Computed values

Calculations on the Ar_i defect in rhombohedral BaTiO3 with hybrid DFT (HSE06) (remark: the guest may have taken a host atom's site) yield a nearest-neighbor Ar-O distance (charge state +3) of 2.38 Å, a nearest-neighbor Ar-O distance (charge state +2) of 2.33 Å and a nearest-neighbor Ar-Ti distance (charge state 0) of 2.45 Å.

Calculations on dissociative ionization of gaseous RhCl(PF3) into Rh(PF3) + Cl⁺ + 2 e⁻ by electron impact with ωB97M-V//ωB97X-D3(BJ) (remark: not checked against measurements; a ground state's spin is unsure) yield a 0 K thermochemical limit for the reaction of 16.09 eV.

Calculations on a substrate-free ZrO2 film with a thickness of 8 cation layers, cut parallel to the (101) plane of the polar Pca21 crystal (polar axis along c, 1×2 supercell, 1 O²⁻ transferred from the negative to the positive surface per 74 Å²) with r2SCAN+rVV10 (remark: not checked against measurements) yield an in-plane surface stress τ in the direction of the 5.06 Å cell vector (positive in tension) of -1.17 N/m, a surface stress f⊥ (perpendicular to the 5.06 Å cell edge, positive for tension) of 3.94 N/m and an absolute off-diagonal component of the surface stress tensor, with one axis along the 5.06 Å cell edge of 0.60 N/m.

Calculations on a surface O atom (bonded to Si, and to Zr of the adsorbate; accepting an H bond from O; 0.3 Å above the adsorbate-free surface's top heavy atom) beside reacted Zr(NEtMe)4 (turned into C12H33N4Zr (with H from the slab, on O)) on α-quartz SiO2(0001) with a geminal silanol surface concentration of 9.7 × 10¹⁴ cm⁻² (θ = 0.70 nm⁻²) with r2SCAN+rVV10 (remark: other products may be lower) yield a length of the O–Si bond of 1.61 Å, a surface–adsorbate O–Zr bond length of 2.26 Å and a r(H···A) as hydrogen-bond acceptor from O–H of 1.58 Å.

Calculations on GaCl3 adsorbed on bare α-Al2O3(0001) (coverage 0.73 per nm², intact) with RPBE-D3//r2SCAN+rVV10 (remark: not checked against measurements; counts from the monomer, though the vapour can be largely dimers) yield an E_ads (negative for stable adsorption) of -3.97 eV.

Calculations on interstitial H in a stack of amorphous ZrO2 between TiN(001) electrodes (8.4 Å from the electrode's outer plane at interface 1, in the amorphous ZrO2, 8.6×10¹³ per cm²) with hybrid DFT (HSE06) (remark: one site in one model; includes a wider rearrangement of the stack; far spins add noise; only one void was searched; not checked against measurements) yield a formation energy with EF at the electrode Fermi level, relative to H2 molecules of -0.58 eV.

Calculations on gaseous NbF4(NH2) with PBE0-D3(BJ) yield a shortest Nb-F bond length (center to ligand) of 1.851 Å, an upper end of the range of central Nb to ligand F distances of 1.869 Å, a coordination bond length Nb-N, central atom to ligand of 1.936 Å, an intrinsic atomic orbital (IAO) charge of the central Nb atom of 2.08 e and a net Bader charge on the Nb center of 3.01 e.

With hybrid DFT (HSE06), we obtain for interstitial F in amorphous In-Ga oxide (In:Ga = 3:1) (mean over 4 sites with 2 In around the defect's anion, Fermi level at the conduction band minimum, against ½F2) (remark: a learned potential made the glass; not checked against measurements) a defect formation energy, q = -1 of -2.79 eV.

Calculations on the reaction RhCp(CO)2* → Rh(CO)2* + (Cp)* on Rh(111) precovered with 5.1 H per nm² (slab cell with a surface area of 1.57 nm²) with harmonic transition-state theory on RPBE//rev-vdW-DF2 (remark: only an estimate, as no saddle converged; may be too fast, as any rise to the separated fragments isn't counted; DFT didn't follow the whole path) yield a log10(kf/s⁻¹) at 200 °C of 2.6, a log10(kf/s⁻¹) at 300 °C of 4.4, a log10(kf/s⁻¹) at 400 °C of 5.6 and a log10 of the probability of reaction per impinging gas molecule at 300 °C, provided the layer does not block it of -2.6.

Calculations on a 3C-SiC crystal (F-43m) with 1.8×10²¹ phosphorus atoms per cubic centimeter incorporated on 3.7% of its carbon sites (periodically doped with neutral impurities, r2SCAN cell parameters from before doping, excluding SOC) with TASK on r2SCAN geometries (remark: not checked against measurements) yield a free-electron-to-donor ratio n/ND of 1.

Calculations on H at an interstitial site in amorphous In-Ga-Zn oxide (In:Ga:Zn = 1:3:6 at. ratio) with hybrid DFT (HSE06) (remark: a learned potential made the glass; not checked against measurements; some of its traps are shallow in r2SCAN, and may ionise in a larger cell) yield a standard deviation σ across sites of the energy of H bound as O–H beside two trapped electrons with respect to hydridic H, both at charge -1 of 0.43 eV.

Calculations on a Ga atom (bonded to 4 O; 2.41 Å from the defect) at interstitial H (charge -1; as a hydroxyl; nearest metals Ga at 2.3 Å, In at 2.4 Å, Ga at 2.4 Å, Ga at 2.6 Å and In at 3.0 Å) in amorphous form of InGaZnO4 with HSE06 on r2SCAN geometries (remark: such values missed their lab check; a learned potential made the glass; metals trap two of the electrons, and in HSE06 such forms are almost never as stable as charge +1; includes a lasting rearrangement of the glass) yield a ⁷¹Ga C_Q of 19.3 MHz.

With r2SCAN ΔSCF on r2SCAN+rVV10 geometries, we obtain for a surface O atom (bonded to Hf, and to Si of the adsorbate; accepting an H bond from O; level with the adsorbate-free surface's top heavy atom) beside the adsorbed product of the step O-H* + SiMe2(NMe2)2 → O-SiMe2(NMe2)* + HNMe2 on hydroxylated monoclinic HfO2 (-111) facet with 2.3 terminal OH and 2.3 μ-OH groups per nm² (θ = 0.76 nm⁻²) (remark: its lab check passed, but had no case like this; the product may have lower forms) an O 1s core-level binding energy (CLBE, from the surface's pre-adsorption vacuum level, aligned to one measured peak) of 535.47 eV, an O 1s chemical shift referenced to the substrate's own O 1s line of 0.27 eV, an initial-state component of the O 1s binding energy shift with respect to the substrate line of -0.37 eV and an O 1s XPS shift due to final-state effects, measured from the substrate's own peak of 0.64 eV.

With DFT (r2SCAN), we obtain for an O atom (bonded to 2 In and 1 Zn at 1.96 to 2.08 Å) in amorphous In-Ga-Zn oxide (In:Ga:Zn = 2:1:2) (defect-free, quenched sample 4) (remark: such values missed their lab check; a learned potential made the glass) a ¹⁷O QCC (C_Q) of 5.87 MHz and an EFG tensor asymmetry of 0.58.

Calculations on Cr adatom on a free-standing InSe monolayer containing a single top-layer Se vacancy (adsorbed from above) with r2SCAN+rVV10 (remark: this method missed its lab check) yield an atom height above the monolayer mid-plane of 2.80 Å.

Calculations on the Y_Ga defect in beta-Ga2O3 (octahedral Ga site, neutral charge state, defect concentration 1 × 10²⁰ cm⁻³, directionally averaged) with r2SCAN + T-matrix and Boltzmann transport (remark: this method missed its lab check; probably a little high, from the phonon mesh) yield a reduction in lattice thermal conductivity at 300 K of 19 % and an increase in inverse thermal conductivity at 300 K of 12 m K/kW.